Computed values

Crystal; System; Method; Remark; Isotropic component of the ¹⁷O hyperfine tensor [MHz]; ¹⁷O hyperfine principal value (smallest in magnitude) [MHz]; Intermediate-magnitude principal value of the ¹⁷O hyperfine tensor [MHz]; Largest-magnitude ¹⁷O A-tensor principal component [MHz]
amorphous Ga-Zn-O with Ga:Zn = 1:1; "O atom (neighbours Ga at 1.85 Å (which has 3 O), Ga at 1.89 Å (4 O), Zn at 1.93 Å (4 O); 3.13 Å from the defect) at an O vacancy (charge +1; the missing O was bonded to 2 Ga and 1 Zn; nearest metals Ga at 1.9 Å, Ga at 1.9 Å, Ga at 3.5 Å, Ga at 3.6 Å and Zn at 3.6 Å)"; r2SCAN; "not checked against measurements; a learned potential made the glass; the structure isn't a minimum in HSE06; this form is never the stable one in HSE06"; -40.8; -28.7; -29.0; -64.6